Simulation summary

Task: estimate the DD-PBE0 result for rhombohedral ZnInAsSe (R3m, no. 160).
Answer: calculated band gap E_g 0.73 eV